{"compound": "TaNbCSi", "space_group": "R3m, #160", "method": "GGA-PBE", "density of states within about 0.2 eV of the Fermi level [states/eV per atom]": 0.669, "mean Fermi velocity [10⁵ m/s]": 4.812}
{"compound": "Cd3Be3SSe5", "space_group": "P3m1", "system": "-3% biaxial strain in the (0001) plane", "method": "PET-MAD-S 1.6+D3(BJ) (machine-learned potential)", "volume [Å³/atom]": 20.8}
{"compound": "Pb6PAs3", "space_group": "R-3m, #166", "system": "+0.5% biaxial strain parallel to (0001)", "method": "rev-vdW-DF2", "volume [Å³/atom]": 34.6}
{"compound": "rhombohedral perovskite lanthanum aluminium oxide", "system": "+2% (0001) biaxial strain, out-of-plane dimension fixed", "method": "GGA-PBEsol", "mean in-plane stress, positive in tension [GPa]": 8.891}